Simulation summary

With r²SCAN, we obtain for Pt4 Sc1 Sn3 Sr2 (P-4m2) a per-atom electron population of the occupied Sc(3d) states of 1.7, a Sc 3d-band center vs. E$_F$ (occupied states) of -2.43 eV, a per-atom electron population of the occupied Pt(5d) states of 9.2, a Pt 5d-band center vs. E$_F$ (occupied states) of -3.41 eV, a per-atom electron population of the occupied Sn(5s) states of 1.5 and a Sn 5s-band center vs. E$_F$ (occupied states) of -7.87 eV.
Calculations on Cs3 F8 Rb3 Zn1 (R-3m) with r²SCAN yield a per-atom electron population of the occupied Cs(5p) states of 5.9, a band center ε_5p − E$_{VBM}$ of occupied Cs states of -5.98 eV, a per-atom electron population of the occupied Rb(4p) states of 6.0, a band center ε_4p − E$_{VBM}$ of occupied Rb states of -8.23 eV, a per-atom electron population of the occupied Zn(3d) states of 10 and a band center ε_3d − E$_{VBM}$ of occupied Zn states of -2.54 eV.
Calculations on Sc2BiS (R-3m) with r²SCAN yield a per-atom electron population of the occupied Sc(3d) states of 1.9, a Sc 3d-band center vs. E$_F$ (occupied states) of -2.65 eV, a per-atom electron population of the occupied Bi(6s) states of 1.7, a Bi 6s-band center vs. E$_F$ (occupied states) of -11.21 eV, a per-atom electron population of the occupied Bi(6p) states of 3.9 and a Bi 6p-band center vs. E$_F$ (occupied states) of -2.64 eV.
With r²SCAN+rVV10, we obtain for Bi1 Cd1 Sb1 Sr2 (Cmc2$_1$) a per-atom electron population of the occupied Sb(5s) states of 1.8, a band center ε_5s − E$_{VBM}$ of occupied Sb states of -8.90 eV, a per-atom electron population of the occupied Sb(5p) states of 4.8 and a band center ε_5p − E$_{VBM}$ of occupied Sb states of -1.85 eV.
With r²SCAN, we obtain for Al1 Cu2 Ni1 Sc4 (R-3m) a per-atom electron population of the occupied Al(3p) states of 2.8 and an Al 3p-band center vs. E$_F$ (occupied states) of -2.26 eV.
Calculations on In2(O2)F6 (Fmmm) with r²SCAN+rVV10 yield a per-atom electron population of the occupied F(2p) states of 5.5 and a band center ε_2p − E$_{VBM}$ of occupied F states of -3.80 eV.
With r²SCAN, we obtain for As6 Ni1 P2 Ru3 (P2/m) a per-atom electron population of the occupied As(4p) states of 3.3, an As 4p-band center vs. E$_F$ (occupied states) of -4.30 eV, a per-atom electron population of the occupied P(3p) states of 3.3 and a P 3p-band center vs. E$_F$ (occupied states) of -4.43 eV.
Calculations on K3 La3 Pa1 S8 (R-3m) with r²SCAN+rVV10 yield a per-atom electron population of the occupied Pa(5f) states of 1.8, a band center ε_5f − E$_{VBM}$ of occupied Pa states of -1.28 eV, a per-atom electron population of the occupied S(3p) states of 4.7 and a band center ε_3p − E$_{VBM}$ of occupied S states of -3.36 eV.
Calculations on V6SnGe (Amm2) with r²SCAN yield a per-atom electron population of the occupied Ge(4s) states of 1.4, a Ge 4s-band center vs. E$_F$ (occupied states) of -9.53 eV, a per-atom electron population of the occupied Ge(4p) states of 3.3 and a Ge 4p-band center vs. E$_F$ (occupied states) of -3.60 eV.
Calculations on Co1 Ga3 Y1 (Pnma) with r²SCAN yield a per-atom electron population of the occupied Y(4d) states of 2.1, an Y 4d-band center vs. E$_F$ (occupied states) of -2.40 eV, a per-atom electron population of the occupied Co(3d) states of 8.0, a Co 3d-band center vs. E$_F$ (occupied states) of -1.71 eV, a per-atom electron population of the occupied Ga(4s) states of 1.1 and a Ga 4s-band center vs. E$_F$ (occupied states) of -6.54 eV.
With r²SCAN, we obtain for Au4 Mg2 Sr1 (I4/mmm) a per-atom electron population of the occupied Au(5d) states of 9.8 and an Au 5d-band center vs. E$_F$ (occupied states) of -4.70 eV.
With r²SCAN, we obtain for Ag6 F12 Ir1 (R-3) a per-atom electron population of the occupied Ag(4d) states of 9.7, an Ag 4d-band center vs. E$_F$ (occupied states) of -1.78 eV, a per-atom electron population of the occupied Ir(5d) states of 6.5, an Ir 5d-band center vs. E$_F$ (occupied states) of -3.44 eV, a per-atom electron population of the occupied F(2p) states of 5.6 and a F 2p-band center vs. E$_F$ (occupied states) of -4.61 eV.
Calculations on Al1 I6 Sb1 (C2/m) with r²SCAN+rVV10 yield a per-atom electron population of the occupied Al(3p) states of 1.7, a per-atom electron population of the occupied Sb(5s) states of 1.9, a band center ε_5s − E$_{VBM}$ of occupied Sb states of -8.04 eV, a per-atom electron population of the occupied Sb(5p) states of 2.5, a per-atom electron population of the occupied I(5p) states of 5.2 and a band center ε_5p − E$_{VBM}$ of occupied I states of -1.56 eV.
With r²SCAN+rVV10, we obtain for Mg1 Pt1 Sr2 (R3m) a per-atom electron population of the occupied Pt(5d) states of 9.6 and a Pt 5d-band center vs. E$_F$ (occupied states) of -3.11 eV.
With r²SCAN+rVV10, we obtain for C$_{10}$H$_8$Cl$_2$N$_2$OSV (P-1) a per-atom electron population of the occupied Cl(3p) states of 5.6 and a band center ε_3p − E$_{VBM}$ of occupied Cl states of -2.54 eV.
With r²SCAN+rVV10, we obtain for Cs1 H1 Hf1 Te2 (P2$_1$/m) a per-atom electron population of the occupied Cs(5p) states of 6.0, a band center ε_5p − E$_{VBM}$ of occupied Cs states of -8.32 eV, a per-atom electron population of the occupied Hf(5d) states of 2.7, a per-atom electron population of the occupied H(1s) states of 1.3, a band center ε_1s − E$_{VBM}$ of occupied H states of -2.56 eV and a per-atom electron population of the occupied Te(5s) states of 1.8.
With r²SCAN, we obtain for La2MnTiS6 (P21/c) a per-atom electron population of the occupied S(3p) states of 4.8 and a band center ε_3p − E$_{VBM}$ of occupied S states of -2.74 eV.
With r²SCAN+U, we obtain for Ni2 O6 Pd1 Ti1 (R3) a per-atom electron population of the occupied O(2p) states of 5.0 and a band center ε_2p − E$_{VBM}$ of occupied O states of -3.43 eV.
With r²SCAN+rVV10, we obtain for LaMnInTe3 (Cmcm) a per-atom electron population of the occupied La(5d) states of 1.9, a per-atom electron population of the occupied La(4f) states of 0.2, a band center ε_4f − E$_{VBM}$ of occupied La states of -1.36 eV, a per-atom electron population of the occupied Mn(3d) states of 5.4, a band center ε_3d − E$_{VBM}$ of occupied Mn states of -3.34 eV and a per-atom electron population of the occupied In(5s) states of 1.9.
With r²SCAN, we obtain for Ba1 Ca4 Cu2 N4 (P4/ncc) a per-atom electron population of the occupied Ba(5p) states of 6.0, a band center ε_5p − E$_{VBM}$ of occupied Ba states of -13.20 eV, a per-atom electron population of the occupied Cu(3d) states of 9.5, a band center ε_3d − E$_{VBM}$ of occupied Cu states of -2.73 eV, a per-atom electron population of the occupied N(2p) states of 4.8 and a band center ε_2p − E$_{VBM}$ of occupied N states of -1.90 eV.
Calculations on B1 S5 Y6 (C2/m) with r²SCAN yield a per-atom electron population of the occupied Y(4d) states of 2.1, a per-atom electron population of the occupied B(2p) states of 2.7, a B 2p-band center vs. E$_F$ (occupied states) of -1.60 eV, a per-atom electron population of the occupied S(3p) states of 4.7 and a S 3p-band center vs. E$_F$ (occupied states) of -5.22 eV.
With r²SCAN, we obtain for Pd2 Sc3 Si4 (C2/m) a per-atom electron population of the occupied Sc(3d) states of 1.9, a Sc 3d-band center vs. E$_F$ (occupied states) of -2.11 eV, a per-atom electron population of the occupied Pd(4d) states of 9.3, a Pd 4d-band center vs. E$_F$ (occupied states) of -4.15 eV, a per-atom electron population of the occupied Si(3p) states of 3.1 and a Si 3p-band center vs. E$_F$ (occupied states) of -3.51 eV.
Calculations on Sc3Pd4In (R-3m) with r²SCAN yield a per-atom electron population of the occupied Sc(3d) states of 1.7, a Sc 3d-band center vs. E$_F$ (occupied states) of -2.46 eV, a per-atom electron population of the occupied Pd(4d) states of 9.3, a Pd 4d-band center vs. E$_F$ (occupied states) of -3.52 eV, a per-atom electron population of the occupied In(5s) states of 1.2 and an In 5s-band center vs. E$_F$ (occupied states) of -6.11 eV.
With r²SCAN+U+rVV10, we obtain for Cl3 Cs1 Cu1 (C2/c) a per-atom electron population of the occupied Cs(5p) states of 6.0, a band center ε_5p − E$_{VBM}$ of occupied Cs states of -6.25 eV, a per-atom electron population of the occupied Cu(3d) states of 9.3, a band center ε_3d − E$_{VBM}$ of occupied Cu states of -3.36 eV, a per-atom electron population of the occupied Cl(3p) states of 5.6 and a band center ε_3p − E$_{VBM}$ of occupied Cl states of -1.74 eV.